La3Ru2Ge3 in C2/m / r²SCAN / ΔE_f -0.7 eV per atom
C8H5ClN4 in P-1, +1% equibiaxial strain in (001) / r²SCAN / m_h* (harmonic average over directions) 2.211 m₀
ZnIn2SnSb4 in Amm2 / r²SCAN / calculated density 5.602 g/cc / mean distance to the closest neighbouring atom 2.739 angstrom
Sr3Cu2Fe2O5Se2 in I4/mmm / PET-OMat-S (machine-learned potential) / volume 16 Å³/atom
FeIr6Cu in P4/mmm, -2.4% uniaxial strain along [110] / r²SCAN / lattice parameter a 3.766 angstrom / unit-cell edge length c 7.695 angstrom / calculated density 19.37 g/cc / mean distance to the closest neighbouring atom 2.630 angstrom / shortest Ir–X distance (X in the first shell) 2.630 angstrom / distance from iridium to the furthest atom in its first coordination sphere 2.703 angstrom
TlCuTiTe3 in P21/m / PET-OMAD-S (machine-learned potential) / volume 26 Å³/atom
Pb5Ge3O8 in I4mm / TM / conduction-band effective mass 0.36 m₀
NaLaSi2O6 in P4/mmm / revTPSS (remark: doubtful: it includes the strain energy of another functional's geometry) / ΔE_f -2.8 eV per atom
Bi3SbS3 in P21/m, +2% equibiaxial strain in (100) / r²SCAN / m_h* (harmonic average over directions) 0.314 m₀ / strain energy 4.228 meV per atom / ⟨σ_∥⟩ (tension positive) 1.015 GPa
MgLi2SiS4 in I-42m, in the unit cell of MgLi2SiSe4 / HSE06 / strong-absorption edge at α = 10 × 10⁴ cm⁻¹ 4.840 eV / R at 589 nm 11.37 % / real refractive index (589 nm) 2.018 / extinction coefficient k at 589 nm 0.000 / real refractive index (193 nm) 2.544 / extinction coefficient k at 193 nm 1.017
Fe3Pt12Al in P4/mmm, +1.5% biaxial strain in the (001) plane / HISS / D(E) averaged from about 0.4 eV below to about 0.4 eV above E_F 0.300 states/eV per atom / spin polarisation near the Fermi level -16.54 % / highest spin moment of any atom 4.005 μ_B
Ga3InAlN5 in R3m / r²SCAN / conduction-band effective mass 0.27 m₀
La2Ir3InSi4 in P-4m2, at 1.5 GPa / BEEF-vdW / volume 19 Å³/atom
HfTi2PdNi3P4 in Pm, -1% equibiaxial strain in (001) / r²SCAN / volume 14 Å³/atom
Sr2UCu2S5 in C2/m, +4.5% shear strain between [001] and [010] / SevenNet-0 (machine-learned potential) / strain energy 2.345 meV per atom / σ_shear 0.767 GPa
MnIrCoSn in F-43m / r²SCAN / calculated density 12.01 g/cc / mean distance to the closest neighbouring atom 2.672 angstrom / lattice parameter a 6.171 angstrom / ⟨d_NN⟩ (Ir site, 8-fold coordination) 2.672 angstrom
In2Ga4SeS5 in Cm, under +3.6% shear between [010] and [100] / HSE06+D3(BJ) / calculated E_gap 2.0 eV
Mg2ZrCrN4 in P2/m / EV93 / calculated E_gap 0.0 eV
C10H24P2O4 in C2/m, ε_[001] = -2%, uniaxial / HSE06+D3(BJ) / conduction-band effective mass 2.16 m₀
Ba2ScBiSn2O9 in Cmmm / HSE06 / calculated E_gap 3.4 eV
Ca2FeBiO6 in C2/m / LDA (remark: not the ground state) / calculated E_gap 0.0 eV
Ti5In3 in Cmmm / LDA / ΔE_f -0.2 eV per atom
LaPd6Sb in P4/mmm / GGA-PBEsol (remark: without LO-TO splitting) / highest optical phonon frequency at Γ 184 cm^-1
AuAlSiO4 in I-4 / SevenNet-0+D3(BJ) (machine-learned potential) (remark: without LO-TO splitting) / highest optical phonon frequency at Γ 954 cm^-1
Al3Ga3S6TeSe2 in Cm, +2% equibiaxial strain in (001) / GGA-PBEsol / calculated E_gap 0.5 eV
Ti10Mn8FeNi in I4/mmm / GGA-PBEsol (remark: doubtful) / D(E) averaged from about 0.4 eV below to about 0.4 eV above E_F 1.061 states/eV per atom
SrCdH4F8 in F222 / DD-PBE0 / calculated E_gap 11.3 eV
YBa2Ag3O6 in P4/mmm, at 4 GPa / MS2 / D(E) averaged from about 0.4 eV below to about 0.4 eV above E_F 0.105 states/eV per atom
TaV2N3 in R32 / GGA-PBEsol / volume 9 Å³/atom
AgMn2GaTe4 in I-42m / GGA-PBEsol (remark: not the ground state) / calculated E_gap 0.0 eV
NiAgCu6 in Pmm2 / r²SCAN / volume 12 Å³/atom
Na4LiI5 in R-3m, +1% equibiaxial strain in (11-20) / r²SCAN / conduction-band effective mass 0.29 m₀